With r2SCAN+rVV10, we obtain for tetragonal SnSb$_2$ (P4/nmm) a density ρ of 7.02 g/cm3, a ΔE vs. competing phases of 29 meV/atom, a cohesive energy (E$_{coh}$) of 3.00 eV/atom and a density of states at the Fermi level of 0.40 per eV per atom.

Calculations on hexagonal HfSe (P-6m2) with DFT (r2SCAN) yield a cell volume per atom of 19.3 Å³/atom.

Calculations on tetragonal InZn$_2$AgSe$_4$ (I-42m) (temperature: 300) with Boltzmann equation in PET-MAD, on a structure that the potential relaxed and DFT didn't yield a wave-like tunneling fraction of κ$_L$ at room temperature from the Boltzmann transport equation with a machine learning potential of 5.18 %, a proportion of heat-carrying phonon scattering due to 4-phonon interactions at room temperature (Peierls-Boltzmann equation, machine-learning force field) of 23.4 %, a phonon MFP at 50% of cumulative κ$_L$ at room temperature from the Boltzmann transport equation with an MLIP of 34.9 nm, a κ$_{lat}$ (a axis, 300 K, MLIP-BTE) of 2.35 W/(m·K), a κ$_{lat}$ along the b axis at room temperature from the phonon Boltzmann equation with a machine-learned potential of 2.35 W/(m·K) and a lattice contribution to the c-axis thermal conductivity at room temperature from Boltzmann transport theory with a machine learning potential (MLP) of 2.02 W/(m·K).

Calculations on the tetragonal Be$_2$Pt$_2$Ca(101) surface (I4/mmm) with DFT (r2SCAN) yield a workfunction of 2.73 eV.

Calculations on tetragonal Sn$_2$ZrO$_6$ (P4$_2$/mnm) with DD-RSH-CAM with spin-orbit coupling yield a calculated band-gap energy of 5.50 eV.

With DFT (r2SCAN), we obtain for hexagonal BeLi$_6$O$_4$ (P6$_3$mc) a net spin moment of 0.00 μB per atom.

With r2SCAN+U, we obtain for tetragonal VTa$_2$O$_6$ (P4$_2$/mnm) a shear modulus G of 93 GPa and a Young's modulus of 243 GPa.

With r2SCAN+U, we obtain for KCuO2 (Cmcm) (temperature: 300) a maximum directional κ$_L$ at room temperature from the r2SCAN+U phonon Boltzmann transport equation of 13.18 W/(m·K), a directionally averaged isotopically pure lattice thermal conductivity κ$_{lat}$ at room temperature from the Boltzmann transport equation with r²SCAN+U of 6.29 W/(m·K), a four-phonon scattering fraction for heat-carrying modes at room temperature from the Boltzmann transport equation with r2SCAN+U of 15.5 %, a r2SCAN+U BTE phonon MFP at 50% thermal conductivity accumulation at room temperature of 8.0 nm, an a-axis lattice thermal conductivity κ$_{lat}$ at room temperature (r2SCAN+U, phonon BTE) of 2.08 W/(m·K) and a r2SCAN+U phonon thermal conductivity in the b direction at room temperature from the Boltzmann transport equation of 3.31 W/(m·K).

With r2SCAN+U, we obtain for Na4Fe3Ge3O12(O3) (P-4) a density ρ of 3.04 g/cm3 and a ΔE vs. competing phases of 42 meV/atom.

With DFT (r2SCAN), we obtain for monoclinic Mg$_2$SbN (P2/m) a cell volume per atom of 17.6 Å³/atom.

Calculations on hexagonal Zr$_2$B$_2$N (P-6m2) with DFT (r2SCAN) yield a ρ$_{ph}$(300 K) along the best-conducting direction (r2SCAN) of 22.29 micro-ohm cm, a resistivity anisotropy ρ$_{max}$/ρ$_{min}$ (r2SCAN) of 1.30, a phonon-limited electrical resistivity at 77 K from the Ziman formula of 1.84 micro-ohm cm, a temperature coefficient of the phonon-limited resistivity at room temperature in r2SCAN of 0.461 % per K, a r2SCAN Drude scattering time τ at room temperature of 14.2 fs and a plasma energy ħω_p (r2SCAN) of 3.62 eV.

Calculations on orthorhombic SnTi$_2$O$_6$ (Pbcn) with DD-r2SCANH with spin-orbit coupling yield a DD-r2SCANH minimum direct gap minus fundamental gap of 0.17 eV.

Calculations on cubic AlF$_3$ (Fd-3m) with DFT (r2SCAN) yield a calculated min. direct gap of 9.47 eV. In experiments on AlF3 (R-3c), the band gap is 11.0 eV (approximate value).

With DFT (r2SCAN), we obtain for cubic Al$_4$Ga$_4$Au$_3$Cu (P-43m) a net spin moment of 0.00 μB per atom.

Calculations on cubic Mo$_2$WTa (Fm-3m) with DFT (r2SCAN) yield a shear modulus G of 117 GPa and a Young's modulus of 307 GPa.

With DFT (r2SCAN), we obtain for the D4 AgSbTe$_2$(210) surface a specific surface energy of 0.32 J/m2.

Calculations on orthorhombic CdAu$_2$Pd$_3$ (Cmmm) with DFT (r2SCAN) yield a ρ$_{ph}$(300 K) along the best-conducting direction (r2SCAN) of 2.69 micro-ohm cm, a resistivity anisotropy ρ$_{max}$/ρ$_{min}$ (r2SCAN) of 1.52, a r2SCAN electron-phonon resistivity at 77 K in the Ziman approximation of 0.59 micro-ohm cm, a temperature coefficient of the phonon-limited resistivity at room temperature in r2SCAN of 0.349 % per K, a τ$_{Drude}$(300 K) of 51.6 fs and a plasma energy ħω_p (r2SCAN) of 5.53 eV.

With r2SCAN+rVV10, we obtain for monoclinic In$_2$Ag$_2$TeSe$_3$ (C2) a bulk elastic modulus of 51 GPa.

With DFT (r2SCAN), we obtain for RbB4N4 (P-6m2) a polarization contrast in reflectance at 555 nm of 45 points.

With DFT (r2SCAN), we obtain for monoclinic SnGa$_4$O$_8$ (C2/m) a r2SCAN-calculated ε$_{inf}$ of 3.64.

Calculations on tetragonal Co$_3$Mn (I4/mmm) with DFT (r2SCAN) yield a shear modulus G of 104 GPa and a Young's modulus of 262 GPa.

Calculations on orthorhombic Si$_2$ON$_2$ (Cmc2$_1$) with r2SCAN+rVV10 yield a net spin moment of 0.00 μB per atom.

With r2SCAN+U, we obtain for monoclinic Ti$_2$MnCu$_2$O$_8$ (C2) (remark: without LO-TO splitting) a top zone-centre optical mode of 725 cm-1.

With DFT (r2SCAN), we obtain for Li11O6 (P63/mmc) a shear modulus G of 43 GPa and a Young's modulus of 111 GPa.